amorphous Al2O3 with 7.2 OH/nm², reaction [C2H5O]* + Mo(NtBu)2(NMe2)2 → NMe2* + [C2H5O]Mo(NtBu)2(NMe2) (Mo(NtBu)2(NMe2)2 = bis(tert-butylimido)bis(dimethylamido)molybdenum) at a full inhibitor layer of ethanol (bound by EtOH + OH* → C2H5O* + H2O; 5.4 per nm²), less one molecule per cell,, 1.11 nm² supercell, gas pressure 10 Pa / transition-state theory on ωB97M-V//r2SCAN+rVV10 (remark: not checked against measurements; from a constrained structure, not a true saddle; in the adsorbed product the ligand only bridges to the surface; one patch of a glass that a learned potential made; the constraint may raise the top; the slab has a lower form; with estimated vibrations) / decadic logarithm of the reverse reaction rate constant, k in s⁻¹, at 250 °C 6.9
the (31-43) twin boundary in hcp Ti / LDA + Landauer transport (remark: the same calculation in r2SCAN missed its lab check; may depend on the cell's size; its magnetic state is unsure) / spin-up areal resistance 5.45 fΩ m² / RA_↓ 5.45 fΩ m²
amorphous SiO2 with 4.1 OH/nm², reaction C6H12BO3* + H* → C6H13BO3 at a full inhibitor layer of pinacolborane (bound by HBpin + H* → BC6H12O2* + H2; 2.8 per nm²), supercell area of 1.45 nm² / transition-state theory on r2SCAN+rVV10 (remark: this method missed its lab check on layers' densities and losses; one patch of a glass that a learned potential made; the loss may only thin the layer; the reference surface relaxed to a lower form; the slab has a lower form) / log10 of net reaction events per site per second at 150 °C, disregarding competing reactions -8.3 / log10 of net reaction events per site per second at 250 °C, disregarding competing reactions -4.3 / log10 of net reaction events per site per second at 350 °C, disregarding competing reactions -1.6 / log10 of net reaction events per site per second at 450 °C, disregarding competing reactions 0.3
free pair of neutral technetium and tungsten atoms, lab energies for Tc on stationary W, classical scattering off the repulsive wall of the lowest electronic state found / scalar-relativistic r2SCAN (remark: not checked against measurements) / S_n at 153 eV 322 eV Å² / S_n at 460 eV 665 eV Å² / S_n at 1533 eV 1330 eV Å² / S_n at 4598 eV 2260 eV Å²
amorphous-phase In2O3, O atom (bonded to 3 In at 2.03 to 2.16 Å), pristine structure from quench run 4 / LAK on r2SCAN geometries (remark: such values missed their lab check; a learned potential made the glass) / ¹⁷O quadrupolar coupling constant C_Q 4.51 MHz
amorphous HfO2 with 6.7 OH/nm², full inhibitor layer of methoxytrimethylsilane (bound by SiMe3(OMe) + H* → SiC3H9* + CH4O), 2.5 molecules per nm² in a 1.19 nm² surface cell / optB88-vdW//r2SCAN+rVV10 (remark: r2SCAN+rVV10 missed its lab check on layers' densities and losses; one patch of a glass that a learned potential made) / mean ΔE_rxn per molecule -0.44 eV / reaction energy of re-inserting the least stable molecule into the layer -0.32 eV
the gas-phase dissociative ionization e⁻ + SiMe2(OEt) → SiMe(OEt)⁺ + CH3 + 2 e⁻ / r2SCAN-D4//ωB97X-D3(BJ) (remark: not checked against measurements) / thermochemical reaction threshold ΔE(0 K) 9.83 eV
the reaction Mo(C2H5)Cl3* + H* → MoCl3* + C2H6* on Mo(110) / harmonic transition-state theory on optB88-vdW//rev-vdW-DF2 (remark: the same calculation in rev-vdW-DF2 missed its lab check on barriers; a bond is so stretched that an adsorbate may be little more than its pieces; further bonds break past the saddle) / log10 k_fwd (s⁻¹ per site, unit coverages) at 200 °C 2.6 / log10 k_fwd (s⁻¹ per site, unit coverages) at 300 °C 4.6 / log10 k_fwd (s⁻¹ per site, unit coverages) at 400 °C 6.0
gaseous SeF2 / PBE0-D3(BJ) / Se-L bond length (L bound through F) 1.730 Å / IAO atomic charge at the Se centre 0.93 e / q(Se) of the central atom from Bader analysis 1.21 e
single N-for-O substitution in amorphous-phase Ga2O3, O site, first coordination shell in the undefected structure: 3 Ga at 1.85, 1.85, 1.96 Å / DD-PBE0 (remark: a learned potential made the glass; not checked against measurements, and a related check on crystals missed; one site in one model) / O vacancy filling energy relative to ½N2 (q = 0 empty, q = -1 filled, E_F at the CBM, negative if exothermic) -0.41 eV / O vacancy filling energy relative to ½N2 (q = +2 empty, q = -1 filled, E_F at the CBM, negative if exothermic) -2.81 eV
gas-phase dissociative electron attachment e⁻ + ZrCl2(OMe)2 → ZrCl(OMe)2⁻ + Cl / ωB97M-V//ωB97X-D3(BJ) (remark: not checked against measurements) / thermochemical reaction threshold ΔE(0 K) 4.52 eV
GaAs(001)-β2(2×4), clean, reaction AsH3(g) → AsH2* + H* (dissociative adsorption) at the two atoms of one dimer (bare As and bare As), at a top dimer, A_cell = 2.55 nm² / HSE06-D3(BJ)//r2SCAN+rVV10 (remark: not checked against measurements) / reaction energy ΔE, separated reactants → product 1.16 eV
nitrogen vacancy near the SiO2/GaN(1-100) interface, 3.3 Å into the GaN from interface 1, total charge +2, reaction: H in the N vacancy → the vacancy + H on a nearby anion / HISS + transition-state theory with a kT/h prefactor (remark: one path at one site in one model; not checked against measurements) / log10 of the ZPE-corrected forward rate constant in s⁻¹ at 125 °C -15.9 / log10 of the ZPE-corrected forward rate constant in s⁻¹ at 400 °C -3.9 / log10 k_−1 (k_−1 in s⁻¹, reverse step, ZPE-corrected) at 125 °C -1.0 / log10 k_−1 (k_−1 in s⁻¹, reverse step, ZPE-corrected) at 400 °C 4.9
reaction Cu(cyclo[CCH2CH2CHCHCH2CH2CH])(hfac)* → Cu(hfac)* + cyclo[CCH2CH2CHCHCH2CH2CH]* on Al-terminated θ-CuAl2(001), hfac: hexafluoroacetylacetonate / harmonic transition-state theory on rev-vdW-DF2 (remark: this method missed its lab check on barriers; the saddle has no imaginary mode on a rigid slab) / log10 of the reverse rate constant in s⁻¹ at 300 °C, per site at unit coverages -1.7
the Σ31 (651)[-111] symmetric tilt grain boundary in diamond-cubic Si / DFT-r2SCAN (remark: from thin grains and few k-points, so it can be tenths of an eV off; may depend on the cell's size) / theoretical Eg 1.02 eV
gaseous Ta(NtBu)⁺, singlet, cation of: (tert-butylimido)tantalum / ωB97X-D3(BJ) (remark: a ground state's spin is unsure) / net Hirshfeld charge on the Ta atom 0.94 e / Hirshfeld charge on the NtBu ligand 0.06 e
stepped Si(001)-(2×1) with rebonded SB steps, H-terminated except at the reaction site, reaction Si2H6(g) → Si2H5* + H* (dissociative adsorption) at two neighbouring rebonded atoms at a step's foot (bare Ge and bare Ge), surface supercell of 4.73 nm² / HSE06-D3(BJ)//r2SCAN+rVV10 (remark: not checked against measurements) / reactant adsorption energy (negative if bound) -0.64 eV / reaction energy ΔE, separated reactants → product -2.30 eV
initially clean Ru(10-10) after adsorption of 26.2 O atoms per nm², reaction 1/2 O2(g) → O(surface), cell area 0.92 nm² / r2SCAN+rVV10 (remark: this method missed its lab check; a rebuilt layer, which a real surface needn't reach; r2SCAN+rVV10's magnetism here may be an artefact) / mean ΔE_rxn from zero up to this coverage -1.88 eV / ΔE_r averaged over the coverage interval starting at 17.4 nm⁻² and ending at this coverage -1.35 eV
aqueous [VO(HO2)(O2)(H2O)], roughly pentagonal pyramidal, singlet, ligand bound by 3 O and 1 OH, protonated at coordinated O; ligand, in any protonation state: peroxide / B3LYP-D4/C-PCM with no outer waters / highest harmonic vibrational frequency 3792 1/cm
orthorhombic HfAl in No. 63, vacancy-mediated Al self-diffusion jump, hop length 2.62 Å, hop vector (0, 0.14, 0.5) in units of the lattice vectors a, b, c / RPBE + a wind-force scattering model (remark: the same calculation in r2SCAN missed its lab check; its sign is often wrong in transition metals) / K (= Z*_w·ρ, j ∥ jump direction, negative along the electron flow) -83 uOhm cm
polar orthorhombic (Pca21) Hf0.5Zr0.5O2 with Nd on 12.5% of the cation sites and compensating vacancies on 3.12% of the O sites, stress-free, one quasi-random Hf14Zr14Nd4O62 cell, uniform polarization reversal with oxygen crossing the cation planes, through Pbcm / DFT-r2SCAN (remark: not checked against measurements) / activation barrier for ferroelectric switching 167.6 meV per formula unit / E_reversed − E_initial (dopants fixed in place) 29.1 meV per formula unit / P_s along c (ΔP/2) 69.3 μC cm⁻²
the gas-phase dissociation Rh(O2CH)2⁻ → Rh(O2CH)⁻ + O2CH / ωB97M-V//ωB97X-D3(BJ) (remark: not checked against measurements; a ground state's spin is unsure) / E_diss at 0 K 5.05 eV
bare TiN (100) substrate, surface Ti atom (bonded to 5 N, and to Cl of the adsorbate; 0.1 Å below the adsorbate-free surface's top heavy atom; one of 3 alike) beside intact adsorbed Si(nPr)Cl3, surface coverage 0.86 nm⁻² / RPBE ΔSCF on r2SCAN+rVV10 geometries (remark: its lab check passed, but had no case like this; its calibration, in a metal, may not carry over; at best metastable, as a reacted form is lower; a bond of the surface opens) / Ti 2p3/2 core-electron binding energy (CEBE) from E_F on a scale anchored to one measured line 454.82 eV
CH3CH2CHC adsorbed on the Al/Ni-terminated NiAl(110) surface / rev-vdW-DF2 (remark: this method missed its lab check) / ΔE_f [CH4(g)/H2(g) reference] 3.65 eV